V6AlSn (#143)
functional: r²SCAN+D3(BJ)-ATM
cell volume per atom: 14 Å³ per atom

Be2SSe (I-42d), -3% biaxial strain in the (100) plane
functional: HSE06
computed Eg: 3.4 eV

C4H6N4O3S2 (#2), -1% biaxial strain in the (100) plane
functional: DD-r²SCANH
computed Eg: 6.1 eV

Ta4AuC2P (#187)
functional: PET-MAD-S 1.6 (machine-learned potential)
bulk elastic modulus: 207 GPa

ZrTi4Se10 (#164), on the lattice of ZrTi4S10
functional: rVV10
stiffness matrix element C33: 135.1 GPa
stiffness matrix element C44: 37.99 GPa
Voigt-Reuss-Hill Poisson ratio ν_VRH: 0.273

Ta2NbIr3Ga3 (#38), Amm2 order with 0% unlike pairs
functional: r2SCAN
unit-cell parameter a: 2.922 Å
b-axis length: 12.85 Å
c: 7.415 Å
volumetric mass density: 14.79 g/cm3
⟨dNN⟩: 2.658 Å

NiO (#87)
functional: vdW-DF2
mean density of states in a window of roughly ±0.2 eV centred on EF: 0.669 states/eV per atom

IrMn (P4/mmm), +0.5% biaxial strain in the (001) plane
functional: LDA
net spin moment: 0.0 Bohr magnetons per atom

Cr2Mn (C2/m), -3% biaxial strain in the (010) plane
functional: r2SCAN
unit-cell parameter a: 8.570 Å
b-axis length: 2.866 Å
c: 5.448 Å
volumetric mass density: 8.320 g/cm3
⟨dNN⟩: 2.374 Å
shortest bond length from Cr to its first coordination sphere: 2.374 Å

La3Sb2Te (#194)
functional: PET-MAD-S 1.6 (machine-learned potential)
bulk elastic modulus: 51 GPa

Mn2CoSi (F-43m), on the lattice of Mn2CoZn
functional: HSE06
remark: doubtful: the cells may be in different spin or electronic states, so their differences needn't come from the stated change
max. atomic spin moment ms: 3.974 μ_B

Ag2ZnSiSSe3 (#8), -1.2% biaxial strain in the (001) plane
functional: r2SCAN
strain energy per atom: 1.190 meV atom⁻¹
average in-plane stress (σxx + σyy)/2 (tensile > 0): -0.372 GPa

Pt5Cu (P-6m2)
functional: SevenNet-0 (machine-learned potential)
stiffness matrix element C44: 35.00 GPa
Voigt-Reuss-Hill Poisson ratio ν_VRH: 0.403
polycrystalline longitudinal elastic wave velocity vl: 3.921 km/s
polycrystalline shear wave velocity: 1.581 km/s
Debye temperature from elastic constants: 215.3 K

GdOH (#166), +1.5% biaxial strain in the (0001) plane
functional: PBEsol
remark: doubtful
electron effective mass: 4.87 m_0

Ag3TeO3F3 (#146), on the lattice of Ag3SeO3F3
functional: PBEsol
mean density of states in a window of roughly ±0.2 eV centred on EF: 0.461 states/eV per atom

Pb3CdTe4 (#166)
functional: r²SCAN+rVV10
computed minimum direct energy gap: 1.061 eV

ReB3 (R-3m), +3% biaxial strain in the (0001) plane
functional: PET-MAD-S 1.6 (machine-learned potential)
cell volume per atom: 9 Å³ per atom

Rb2ZnF2I2 (#139)
functional: r2SCAN
remark: doubtful
hole effective mass (harmonic mean over directions): 1.153 m_0

V2PdSi2 (P4/mbm)
functional: r2SCAN
mean density of states in a window of roughly ±0.2 eV centred on EF: 0.835 states/eV per atom

SrCd2Sn2 (#11), on the lattice of SrZn2Sn2
functional: HSE06
mean density of states in a window of roughly ±0.2 eV centred on EF: 0.134 states/eV per atom

PdTi2Te4 (#12)
functional: r2SCAN
E_f: -0.7 eV atom⁻¹

AgCuBi (I4/mmm), +2.4% uniaxial strain along [100], other dimensions held
functional: HSE06
mean density of states in a window of roughly ±0.2 eV centred on EF: 0.388 states/eV per atom

Au3VS3Te (#160)
functional: PBEsol
remark: without LO-TO splitting
ω_max(Γ): 380 cm⁻¹

TiFeN (#129), spins 90° spiral
functional: HSE06
remark: doubtful
ΔE vs. the FM-start solution: 409.0 meV per Fe atom